PBEsol gives the ZrPbO$_4$ (110) surface (#109) (12.3-Å-thick slab) an ionization potential of 7.64 eV.

HISS+SOC gives the cubic barium calcium tungstate (110) surface (11.8-Å-thick slab) an ionization potential of 6.59 eV.

PBEsol predicts that the InGaNSb (100) surface (#31) (11.5-Å-thick slab) has an ionization potential of 4.60 eV.

vdW-DF2 predicts that the (010) surface of Ag2GeS2Te (Imm2) (5.9 Å film) has an ionization potential of 5.36 eV.

MVS predicts that the NbSiC$_2$ (100) surface (#31) (6.3-Å-thick slab) has an ionization potential of 4.27 eV.

rMS-RPBEl predicts that a sheet of orthorhombic CuGeO3 (Pmma) (2 layers) (remark: not the ground state) has an ionization potential of 6.31 eV.

optPBE-vdW predicts that the SrAuAs (11$\bar{2}$0) surface (#187) (4.4-Å-thick slab) has an ionization potential of 3.68 eV.

PBEsol+D3 gives the chalcopyrite copper gallium diselenide (110) surface (#122) (4.0-Å-thick slab) an ionization potential of 5.50 eV.

PBEsol predicts that the SnZnO$_2$ (010) surface (#6) (11.9-Å-thick slab) has an ionization potential of 4.31 eV.

HSE06 gives the RbSrCl2Br (101) surface (P4/mbm, No. 127) (7.0 Å film) (remark: doubtful: the cells may differ in a second way, such as a distortion that only some of them made, so their differences needn't come from the stated change) an ionization potential of 6.81 eV.

r2SCAN predicts that the SnTaO$_3$ (100) surface (#5) (5.2-Å-thick slab) has an ionization potential of 5.73 eV.

HISS predicts that the NiSeS (001) surface (#198) (11.3-Å-thick slab) has an ionization potential of 5.24 eV.